At the r2SCAN+rVV10 level, TiCl4 on the hydroxylated (0001) face of alpha-phase Al2O3 bearing 15.3 bridging OH nm⁻² (intact molecule, surface coverage 0.73 nm^-2) shows a Q_Bader(adsorbate), net of -0.21 e and an adsorption-induced change in vacuum level, ΔE_vac of 1.96 eV.
According to rev-vdW-DF2, cyclo-C(CH3)CH2CH2CH2CH2CH2 adsorbed on Mo(110) has an adsorbate net charge from Bader charge analysis of -0.41 e, a ΔΦ_ads at an area of 1.12 nm² per adsorbate of -1.07 eV and a highest harmonic vibrational frequency of the adsorbate of 3011 cm-1.
According to rev-vdW-DF2, the BH2 adsorbate on Ir(211) (remark: some starts fell apart, so it may be short-lived) has an adsorbate net charge from Bader charge analysis of 0.12 e, a ΔΦ_ads at an area of 1.09 nm² per adsorbate of -0.14 eV and a highest harmonic vibrational frequency of the adsorbate of 1727 cm-1.
At the rev-vdW-DF2 level, the AlH2 adsorbate on Ru(0001) shows an adsorbate net charge from Bader charge analysis of 0.78 e, a ΔΦ_ads at an area of 1.02 nm² per adsorbate of 0.01 eV and a highest harmonic vibrational frequency of the adsorbate of 1881 cm-1.
According to r2SCAN+rVV10, AlMe2(OiPr) adsorbed on dried amorphous SiO2, with strained, exposed Si and 1.4 free OH per nm² (coverage 0.69 per nm², intact) (remark: one small patch, and a learned potential made the glass; the surface is metastable, as it has a lower form; at best metastable, as a reacted form is lower in r2SCAN+rVV10) has a Q_Bader(adsorbate), net of 0.07 e and an adsorption-induced change in vacuum level, ΔE_vac of -0.74 eV.
According to r2SCAN+rVV10, CH4 adsorbed on Si(111), with one Cl on each top Si atom (coverage 0.87 per nm², intact) has a Q_Bader(adsorbate), net of 0.00 e and an adsorption-induced change in vacuum level, ΔE_vac of 0.00 eV.
At the rev-vdW-DF2 level, Rh(C2H4)2Cp adsorbed on Rh(211) precovered with 15.7 H per nm² (1.78 nm² cell) shows an adsorbate net charge from Bader charge analysis of 0.42 e, a Δφ on adsorption of -1.27 eV and a highest harmonic vibrational frequency of the adsorbate of 3151 cm-1.